Computed values

Pb4S2SeTe [C2/m] was studied in GGA-PBEsol, where its calculated band gap equals 0.31 eV.
Mg2IrAl3 [No. 166] was studied in SevenNet-l3i5 (machine-learned potential) (remark: without LO-TO splitting), where its highest zone-center phonon frequency equals 455 cm⁻¹.
Within HSE06, Sn2Se [No. 194] is found to have a density of states within about 0.2 eV of the Fermi level of 0.373 states/eV per atom.
V2Nb2CN3 [No. 99] (on the lattice of Ti2Nb2CN3) was studied in HSE06, where its calculated band gap equals 0.00 eV.